First-principles data

| Formula | Case | Theory | Voronoi atomic spin population ρ [electrons] |
|---|---|---|---|
| m-hafnium oxide | Lu_Hf-C_O, charge 0, spin 1/2, on the O site with 3 Hf at a mean 2.08 Å, about C1 symmetry, nucleus: Hf with 7 O at 2.04 to 2.24 Å, 3.14 Å from the atom with the most spin | r²SCAN on HSE06 geometries | 0.011 |